According to HSE, Ti on Si's site next to interstitial H in 4H-SiC (P63mc) (on the quasi-cubic site of Si, net spin 0 μB at charge +1 and 1 μB at charge 0) (remark: one charge is never the lowest (negative U); from an extrapolated curve; such barriers missed their lab check, and real ones can be far lower) has a classical activation energy for electron capture at charge +1, from the CC diagram of 0.16 eV.
At the rev-vdW-DF2//r2SCAN+rVV10 level, the etch step (*N)2SiF2 + HCl(g) + H2O(g) → (*N)SiClF2 + *NH + H2O(g) (HCl breaking the Si-N back bond, with H2O as the proton's relay; once the site has reacted with 1 HF; the site also has a dative bond to *NH2) on β-Si3N4(0001) with 6.0 × 10¹⁴ NH2/cm² and 6.0 × 10¹⁴ NH/cm² (supercell cross-section 1.50 nm²) (remark: not checked against measurements) shows a net energy change from isolated reactants to isolated products of -0.03 eV.
At the r²SCAN level, a Ga atom (neighbours O at 1.80, 1.82, 1.85 and 1.93 Å; nearest metal In at 3.00 Å; 3.06 Å from the defect) at interstitial H (charge +1; as a hydroxyl; nearest metals In at 2.5 Å, Ga at 2.5 Å, Ga at 2.7 Å, Ga at 3.1 Å and Ga at 3.1 Å) in a-In-Ga-O (cation ratio In:Ga = 1:1) (remark: not checked against measurements; a learned potential made the glass; includes a lasting rearrangement of the glass; without the cell's charged background, about 0.2 eV higher per unit of positive charge; with the core hole its sign may differ) shows an initial-state chemical shift of the Ga 1s binding energy from its mean in the defect-free film of 0.59 eV and an initial-state Ga 1s core-level binding energy shift relative to the same atom in the defect-free structure of 0.31 eV.
At the binary-encounter-Bethe (BEB) theory on G0W0 levels//ωB97X-D3(BJ) level, gaseous SiHF2Br (name: bromodifluorosilane) (remark: not checked against measurements) shows a total cross section for ionization by electron impact at 100 eV of 8.64 Å², a total cross section for ionization by electron impact at 200 eV of 7.14 Å², a total cross section for ionization by electron impact at 500 eV of 4.36 Å² and a total cross section for ionization by electron impact at 1000 eV of 2.68 Å².
At the r2SCAN ΔSCF on r2SCAN+rVV10 geometries level, a Sn atom (in C6H18N3Sn; bonded to 3 N, and to O of the surface) of the adsorbed product of the step O-H* + Sn(NMe2)4 → O-Sn(NMe2)3* + HNMe2 on surface-hydroxylated bixbyite-structured In2O3(111) bearing 3.4 bridge-bonded OH per nm² (areal coverage of 0.56 per square nanometer) (remark: not checked against measurements; the product may have lower forms) shows a ΔE_B(Sn 3d5/2) relative to Sn bonded to 4 N in gas-phase TDMASn of -0.45 eV, an initial-state part of the Sn 3d5/2 shift (relative to Sn bonded to 4 N in gaseous Sn(NMe2)4) of 0.49 eV and a final-state (screening) part of the Sn 3d5/2 shift (relative to Sn bonded to 4 N in gaseous Sn(NMe2)4) of -0.94 eV.
According to GGA-PBEsol, grain boundary diffusion of Ti in bcc W along the Σ5(310)[001] symmetric tilt boundary (remark: the same calculation in r2SCAN missed its lab check) has a relative energy of substitutional Ti, referenced to the most stable Ti state there of 0.00 eV, a ΔE(Ti_W–V_W) vs. the lowest-energy Ti configuration there of 2.03 eV and a ΔE of the Ti interstitial or interstitialcy vs. the most stable Ti configuration there of 2.82 eV.
According to PBEsol on HSE06 geometries, W on Si's site in zinc-blende SiGe (F-43m) (an ordered alloy, charge 0, spin 1, about Td symmetry, nucleus: W with 4 Ge at 2.48 to 2.49 Å, part of the defect and with the most spin) (remark: transition-metal guests' couplings missed their lab check; much of the isotropic part may be the PAW potential's error; the PAW potential made test molecules' isotropic parts too large; the orbital term is left out, and may be large; the isotropic part lacks core polarization) has a tungsten-183 isotropic HFCC of -14.4 MHz.
According to HSE06 ΔSCF, a C atom (bonded to 1 H at 1.09 Å and 3 Si at 1.85 to 1.86 Å; bonded to the added H; 3.9 Å into the 4H-SiC from the interface at the Si face (0001) of 4H-SiC) at a Si vacancy with added 2 H (charge -2; 3.4 Å into the 4H-SiC from the interface at the Si face (0001) of 4H-SiC) in a stack of SiO2 on polar 4H-SiC surfaces (remark: atoms' shifts narrowly missed their lab check; one small model of the interface) has a ΔE_B(C 1s) relative to the same atom in the defect-free system of -1.01 eV.
According to r²SCAN, InSb (F-43m) (under (111)[-1-12] shear, all other stress components relaxed) has an E_strain at shear strain γ = 1.4% of 0.4 meV/atom, an E_strain at shear strain γ = 3.5% of 2.5 meV/atom, an E_strain at shear strain γ = 7% of 10.3 meV/atom, an E_strain at shear strain γ = 10.5% of 23.7 meV/atom, an E_strain at shear strain γ = 14% of 43.0 meV/atom and an E_strain at shear strain γ = 17.5% of 67.9 meV/atom.
At the PBEsol ΔSCF on r2SCAN geometries level, a defect pair of Hf at the Zr position and Ti at the Zr position in monoclinic ZrO2 (P2_1/c) (charge 0, atom: O with 2 Zr at 2.13 Å, 1 Hf at 2.20 Å and 1 Ti at 2.34 Å, 2.2 Å from the defect) (remark: such values missed their lab check) shows an oxygen 1s core-electron binding energy minus its value at the same site in the defect-free lattice of -0.21 eV and an O 1s binding energy minus its site-averaged value in the defect-free lattice of 0.02 eV.
According to r2SCAN with HSE06 band edges, B at the Zn position in ordered Mg0.25Zn0.75Se (P-43m) (ordered alloy, under the most favorable growth conditions for the defect, Δμ_B = -0.17 eV and Δμ_Zn = -1.4 eV relative to the elemental phases) (remark: not checked against measurements) has a formation energy E_f of the defect with charge +1 for a Fermi level at the top of the valence band of 0.05 eV, a formation energy E_f of the defect with charge -1 for a Fermi level at the top of the valence band of 5.24 eV, a formation energy E_f of the defect with charge -2 for a Fermi level at the top of the valence band of 8.74 eV and a formation energy (E_F = E_g/2) of 1.37 eV.
At the GGA-PBEsol level, m-phase ZrO2 (P21/c) containing calcium at 3.12% and tungsten at 3.12% of all cations (relaxed lattice parameters and positions (zero stress), one Zr30CaWO64 SQS, no configurational averaging) (remark: not checked against measurements) shows a ⟨ε_∞⟩ of 5.35.
At the HSE06 on r2SCAN geometries level, Al_i at the undissociated 60° dislocation core in Si (Fd-3m) (Burgers vector 1/2⟨110⟩, line along ⟨110⟩, glide plane (111), core structure: glide set, with a 5/7 ring and its core atoms paired along the line, one defect per 15.4 Å of line) (remark: the same calculation in r2SCAN missed its lab check) shows a binding energy to the dislocation (positive = attractive) at a Fermi level 0.23 eV above the VBM of 1.53 eV and a binding energy to the dislocation (positive = attractive) at a Fermi level 0.73 eV above the VBM of 1.53 eV.
At the ωB97X-D3(BJ) level, the reactant complex of the gas-phase protolysis Sc(acac)3 + HI → Sc(acac)2I + Hacac (singlet; Hacac: acetylacetone (enol), acac: acetylacetonate) shows a r_H–O (bond formed during the reaction) of 1.09 Å and a hydrogen-oxygen bond order from Mayer analysis for the bond that the reaction forms of 0.62.
At the r2SCAN on HSE06 geometries level, S at the O position in MgO (charge +1, spin 1/2, about D2h symmetry, nucleus: Mg with 6 O at 2.07 to 2.18 Å, 4.73 Å from the atom with the most spin, mean of 4 alike) shows a ²⁵Mg NQCC of 2.08 MHz and a N↑ − N↓ in the atom's Voronoi cell of 0.001 electrons.
According to GGA-PBEsol, the band of the Si-O stretch of OH bonded to Al and Si (one mode per cell) at the reacting site before the step Al-O-H* + Hf(NMe2)4 → Al-O-Hf(NMe2)3* + HNMe2 (earlier: AlMe3 monomer binds at O-H and loses Me as CH4, then H2O replaces the grafted group's Me with OH, releasing CH4 (twice)) on α-cristobalite SiO2(101) with a single-silanol density of 4.9 nm⁻² (supercell cross-section 1.6 nm²) (remark: such values missed their lab check in r2SCAN+rVV10; less sure, as it couples to atoms that were held) has a harmonic frequency of 807 cm^-1.
At the HSE level, a defect pair of Hf at the Al position and an O vacancy in rhombohedral perovskite LaAlO3 (ground-state configuration in each charge state) (remark: rough, as the host's stress is far from linear; not checked against measurements) shows a min eig(P_ij), elastic dipole tensor, q = +1, E_F − E_VBM = 0 (positive for expansion) of 13.1 eV, a middle eigenvalue of the elastic dipole tensor, charge state +1, E_F at the valence band maximum (positive for lattice expansion) of 16.6 eV and a maximum eigenvalue of the elastic dipole tensor P_ij for q = +1 and E_F = E_VBM (positive = expansive) of 17.3 eV.
At the r2SCAN+rVV10//rev-vdW-DF2 level, the dissociation of SiH2Cl2* into SiH2Cl* and Cl* on the Si-terminated C54 TiSi2(111) surface precovered with 5.9 I atoms/nm² (cell cross-section 1.36 nm^2) (remark: the same calculation in rev-vdW-DF2 missed its lab check on clean surfaces' barriers; the surface itself rearranges; the layer rearranges into a lower form than its reference; the layer has a lower arrangement that the search missed; counts from the reactant's rearranged layer; the saddle is mainly another motion than the bond's breaking) shows a forward activation barrier from the adsorbed reactant of 1.37 eV.
According to r²SCAN, GaSb (F-43m) (under (001)[100] shear, all other stress components relaxed) (remark: not checked against measurements) has an engineering shear strain at peak shear stress of 24.5 %.
At the r²SCAN level, interstitially incorporated Ni in amorphous Al2SiO5 (charge state q = -1, electron chemical potential at midgap, average over the cells' most stable sites) (remark: not checked against measurements; a learned potential made the glass) shows an E_sol (ref. bulk Ni) of 3.53 eV and a dissolution energy with respect to a free Ni atom of -1.06 eV.
According to transition-state theory on PBEsol, a single Ru adatom on two layers of pseudomorphic Mo on Ru(0001) (remark: not checked against measurements; the search for paths was incomplete; a lower route may have been missed; the adatom is partly embedded, or the surface buckles under it; the added element's arrangement is assumed; the prefactor is assumed, and may be tenfold off) has a hopping rate per path in the easiest direction at 25 °C of 4.7e+06 s⁻¹, a hopping rate per path in the easiest direction at 100 °C of 1e+08 s⁻¹, a hopping rate per path in the easiest direction at 250 °C of 3.5e+09 s⁻¹ and a hopping rate per path in the easiest direction at 400 °C of 2.7e+10 s⁻¹.
At the GGA-PBEsol level, Zn at the Rh(111)/TaN(0001) coincidence interface with Ta-terminated WC-type TaN (one solute per 1.00 nm² of interface, lattice-matched at 16:13 surface cells with a 13.9° twist, mismatch strain of 1.5% and 1.5% taken up by TaN) (remark: not checked against measurements; an idealized interface, with no sites tried inside the TaN) shows a minimum segregation energy over all sites, relative to a substitutional site in bulk Rh (negative if bound) of -0.17 eV.
According to HSE, Ge on Al's site near the interface of amorphous Al2O3 on amorphous InGaZnO4 (0.5 Å into the amorphous Al2O3 from interface 2, at a site bonded to 4 O) (remark: one site in one model) has a total spin magnetization in charge state +1 of 0.00 μB, a d_min of the Ge atom (bond to O, q = +1) of 1.719 Å and an intrinsic atomic orbital (IAO) partial charge of Ge in charge state +1 of 1.61 e.
At the r2SCAN on HSE06 geometries level, Cr on Ge's site in diamond-cubic Ge (Fd-3m) (at the measured lattice, charge 0, spin 1, about Td symmetry, nucleus: Ge with 4 Ge at 2.45 Å, 6.21 Å from the atom with the most spin, mean of 12 alike) (remark: may be spin-contaminated; the isotropic part lacks core polarization) shows an isotropic component of the germanium-73 hyperfine tensor of 1.86 MHz and a b(⁷³Ge) (hyperfine tensor with A∥ = a + 2b) of 0.47 MHz.